Simulation summary

intermetallic Zr$_{5}$ScFe$_{4}$Cu$_{2}$ [I4/mmm, no. 139] / r²SCAN / energy of mixing ΔE$_{mix}$ (reference states: Sc$_{3}$Fe$_{2}$Cu and Zr$_{3}$Fe$_{2}$Cu, both in space group P4/mmm): -7.966 meV atom⁻¹